an optimally tuned hybrid (PBE-based) gives Be2GaPN4 (I-42m) a tuned share of exact exchange at short range of 27.6 % and a spread of the Wannier function that it's tuned on of 1.31 Å².

r2SCAN gives TaRe<sub>4</sub>C<sub>3</sub> (P-6m2) a volume of 11.5 Å³/atom.

r2SCAN+U predicts that Mn<sub>2</sub>CrSbO<sub>6</sub> (P-1) has an energy of formation of -2.02 eV/atom.

r2SCAN predicts that CaN<sub>9</sub> (P-1) has a volume of 17.9 Å³/atom.

r2SCAN predicts that TaN (Pm) has a shear modulus of 222 GPa and a Young's modulus of 547 GPa. In the lab, TaN (hcp) shows a Young's modulus of 575.6 GPa.

r2SCAN gives Na2SiO3 (Cc) a net moment of 0.00 μB/atom.

r2SCAN+rVV10, against HSE06's band edges gives interstitial H in Be<sub>3</sub>CdPo<sub>4</sub> (I-42m) a defect's donor level, below the conduction-band bottom of 1.39 eV, a defect's acceptor level, above the valence-band top of 0.29 eV, a defect's deepest level, from the nearer band edge of 0.29 eV and a formation energy of interstitial H⁺ at the valence-band top of 1.48 eV.

r2SCAN+rVV10 gives Ga<sub>12</sub>SbAs<sub>2</sub>P<sub>9</sub> (Cm) an energy above competing phases of 32 meV/atom.

r2SCAN gives La<sub>8</sub>Pd<sub>8</sub>Sn<sub>4</sub>H (Amm2) a density of 8.11 g/cm³, a cohesive energy of 4.71 eV/atom and a states at Fermi level of 0.425 per eV per atom.

PBEsol gives MnNb15C16 (Im-3m, No. 229) a shear modulus of 202 GPa and a Young's modulus of 498 GPa.

HSE06+D3 predicts that ordered GaTe<sub>0.5</sub>Se<sub>0.5</sub> (Pmma) has a net moment of 0.00 μB/atom.

r2SCAN gives CoPt<sub>2</sub>Zn (P4/mmm) an energy of formation of -0.35 eV/atom.

r2SCAN predicts that K<sub>2</sub>PdC<sub>2</sub> (P-3m1) has a volume of 23.8 Å³/atom.

r2SCAN+U predicts that the (11-20) face of WO<sub>3</sub> (P6<sub>3</sub>cm) (on: cation) has an adsorption energy of H2O on a metal or metalloid ion of -1.14 eV, an adsorption energy of NH3 on a metal or metalloid ion of -1.52 eV and an adsorption energy of H2O on a metal or metalloid ion less that of NH3 of 0.37 eV.

r2SCAN gives NbMoAs2S4 (P21/m) a volume of 20.8 Å³/atom.

r2SCAN gives Ni4SmLa3 (Pmm2, No. 25) an energy of formation of -0.28 eV/atom.

r2SCAN0 predicts that Al<sub>2</sub>Si<sub>2</sub>O<sub>7</sub> (P2<sub>1</sub>/c) has a net moment of 0.00 μB/atom.

r2SCAN gives SmMnSb<sub>2</sub> (P4/nmm) a shear modulus of 43 GPa and a Young's modulus of 106 GPa.

r2SCAN predicts that S3O7 (P1) has a shear modulus of 3 GPa and a Young's modulus of 9 GPa.

r2SCAN predicts that BiTcO<sub>5</sub> (P-1) has an energy of formation of -1.44 eV/atom.

r2SCAN gives Re<sub>3</sub>BC (Cmcm) a volume of 11.1 Å³/atom.

r2SCAN predicts that Ni<sub>9</sub>Zn<sub>2</sub>Ga<sub>6</sub>Al (P6/mmm) has a net moment of 0.00 μB/atom.

r2SCAN gives NbAlB<sub>4</sub> (P6/mmm) a volume of 8.9 Å³/atom.

HSEsol predicts that RaCd<sub>18</sub>Zn<sub>17</sub>Se<sub>36</sub> (P-4m2) has an energy of formation of -0.80 eV/atom.

r2SCAN+rVV10 gives the (12-31) face of Y<sub>2</sub>Ni<sub>12</sub>P<sub>7</sub> (P-6) (spin-unpolarized) a surface energy of 1.66 J/m2.

r2SCAN gives NbV<sub>2</sub>O<sub>6</sub> (P4<sub>2</sub>/mnm) a bulk modulus of 239 GPa.

r2SCAN predicts that Cu3FeS4 (I-42m) has a bulk modulus of 85 GPa.

r2SCAN+rVV10 gives Al<sub>2</sub>Cr<sub>2</sub>Te<sub>5</sub> (P6<sub>3</sub>/mmc) (remark: the magnetic order is undecided) a net moment of 0.00 μB/atom.

r2SCAN gives the (20-21) face of CaCu5-type ThCo<sub>5</sub> a surface energy of 1.92 J/m2.

r2SCAN predicts that stannite Cu2CdSiTe4 (I-42m) has a volume of 28.0 Å³/atom.

r2SCAN predicts that RaGeO<sub>3</sub> (R-3m) has a density-of-states mass of the electrons of 0.30 mₑ, a density-of-states mass of the holes of 3.25 mₑ, an electrons' least distance to the next band, among the states near their edge of 3.37 eV, an electron mass in the lightest direction of 0.27 mₑ, an electron mass in the heaviest direction of 0.41 mₑ and a distance from the electrons' edge to the other spin's of 0.00 eV.

HSE06 gives PtGe<sub>2</sub>O<sub>6</sub> (P4<sub>2</sub>/mnm) a calculated band gap of 3.40 eV.